{"formula": "Sr₂BiVO₆ (strontium bismuth vanadium oxide)", "sg": "Cmc2₁, No. 36", "xc": "r2SCAN", "compression modulus [GPa]": 59}
{"formula": "Nb-Mo compound NbMo₇", "sg": "P4/mmm, No. 123", "xc": "r2SCAN", "ρ [g cm⁻³]": 9.98, "formation energy with respect to competing phases [meV atom⁻¹]": -1, "cohesive energy per atom [eV/atom]": 5.76, "density of states at the Fermi level [per eV per atom]": 0.44}
{"formula": "HgAl₂SnS₆ (mercury aluminum tin sulfide)", "sg": "P4̄, No. 81", "xc": "r²SCAN+rVV10", "V/N [Å³ per atom]": 23.4}
{"formula": "Ca₁₀V₆O₂₅ (calcium vanadium oxide)", "sg": "P6̄, No. 174", "xc": "r2SCAN", "E_form [eV/atom]": -3.09}
{"formula": "Bi23IrO36", "sg": "P1", "xc": "r2SCAN", "ρ [g cm⁻³]": 9.50, "formation energy with respect to competing phases [meV atom⁻¹]": 31, "cohesive energy per atom [eV/atom]": 3.91}
{"formula": "VW", "sg": "Imma", "case": "(015) surface", "xc": "r2SCAN", "electron work function [eV]": 4.06}
{"formula": "Ga₂Al₇As₉ (gallium aluminum arsenide)", "sg": "P6₃cm, No. 185", "xc": "HSEsol", "calculated Eg (direct) [eV]": 2.18, "calculated Eg (with SOC) [eV]": 2.06, "ρ [g cm⁻³]": 4.12, "formation energy with respect to competing phases [meV atom⁻¹]": 3}
{"formula": "(110) cadmium pyroniobate surface", "sg": "Ima2, No. 46", "xc": "r2SCAN", "E_surf [J m⁻²]": 1.08}
{"formula": "HfTiO4", "sg": "P2/c", "xc": "DD-r²SCANH with spin-orbit coupling", "calculated E_gap [eV]": 5.39, "experiment": "HfTiO4 (orthorhombic, Pbcn): optical gap 3.42 eV (film, annealed, indirect allowed transition, XPS Hf:Ti 0.38:0.62, optical absorption)"}
{"formula": "Ga2VO4(AsO4)", "sg": "Amm2", "case": "neutral O vacancy", "xc": "r2SCAN", "net moment change per monovacancy (ΔM_vac) [μB]": 0.00}
{"formula": "LiCoV₄O₈ (lithium cobalt vanadium oxide)", "sg": "F4̄3m, No. 216", "case": "neutral oxygen vacancy defect, O-rich limit", "xc": "r2SCAN", "defect formation energy [eV]": 5.39}
{"formula": "Lu₃Ni₇B₂ (lutetium nickel boride)", "sg": "P6₃/mmc, No. 194", "case": "(101̄3) facet, spin-unpolarized", "xc": "r2SCAN", "E_surf [J m⁻²]": 2.05}